DFT results

4H-CSi, F–N defect pair (F(C)–N(C)), 4H polytype, charge +1, spin 1/2, on the hexagonal site of C and the quasi-cubic site of C, about C1 symmetry, nucleus: N with 4 Si at 1.83 to 1.94 Å, part of the defect, 3.95 Å from the atom with the most spin | hybrid DFT (HSE06) (remark: this charge is never the stable one) | a_iso(¹⁴N): 0.11 MHz | nitrogen-14 anisotropic hyperfine parameter (A∥ − a)/2: 0.09 MHz | ¹⁴N nuclear quadrupole coupling constant: -1.10 MHz | quadrupole asymmetry parameter: 0.62 | spin density integrated over the atom's Voronoi cell: 0.002 electrons | p-orbital spin population in the atom's PAW sphere: 0.001 electrons
Mo(N(CH3)2)4 adsorbed on Mo(110) precovered with 11.4 H per nm², 1.75 nm² cell | rev-vdW-DF2 (remark: this method missed its lab check on clean surfaces) | adsorption energy, with more negative values meaning stronger binding: -2.92 eV
GaInO4Zn (No. 10), O-site N, with its cations ordered, on the O site with 3 In + 1 Zn neighbours at a mean 2.12 Å, net spin 1 μB at charge +4 and 2 μB at charge +3, in a metastable form at charge +3 | DFT (r2SCAN) (remark: it has rearranged away from the named sites; one charge is never the lowest (negative U); an unsure charge correction; such barriers missed their lab check, and real ones can be far lower) | classical hole trapping barrier from configuration-coordinate potential energy curves, defect charge +3 before capture: 0.06 eV
CH3CHCH adsorbed on Ir(111) | rev-vdW-DF2 (remark: this method missed its lab check; some starts fell apart, so it may be short-lived) | E_f (vs. CH4(g), H2(g)): 1.74 eV